Calculated properties

crystal, space group, method, result
Rb2LiBrF6, Pmmn, DFT-r2SCAN, energy above hull (E_hull) 56 meV per atom; crystal binding energy relative to isolated atoms 3.16 eV atom⁻¹; density ρ 3.74 g/cc
CuMgMn3O8, C2/m, r2SCAN+U, hole effective mass at 26° from the c* axis 0.97 mₑ; hole effective mass along b 2.3 mₑ; hole effective mass at 6° from [10−1] 9.1 mₑ
Hf2RhPt, Pmc21, DFT-r2SCAN, distance between the nearest hafnium and rhodium atoms 2.61 angstrom; distance between the nearest hafnium and platinum atoms 2.73 angstrom
Mo2(PO4)3, P-1, r2SCAN+U, elastic constant C24 11.9 GPa; elastic constant C25 -3.3 GPa; elastic constant C26 4.1 GPa; elastic constant C34 9.3 GPa; elastic constant C35 -5.0 GPa; elastic constant C36 -2.4 GPa
Ca2AsI, R-3m, r2SCAN with spin–orbit coupling, r2SCAN-calculated gap including spin-orbit effects 1.73 eV
CsNaHg2F8, P-1, DFT-HSE06, computed smallest direct gap 2.37 eV; computed E_gap with SO coupling 2.23 eV
CH6GeI3N3, P21/c, DFT-HSE06, computed smallest direct gap 3.30 eV; computed E_gap with SO coupling 3.14 eV; computed lowest direct bandgap including spin-orbit interaction 3.18 eV
AgPS, Pnma, r2SCAN with spin–orbit coupling, valence-band spin splitting Δv 0.00 meV; valence-band spin-splitting strength αv 0.00 eV Å; spin splitting ΔCB 0.00 meV; SOC-induced spin-splitting parameter α (conduction band) 0.00 eV Å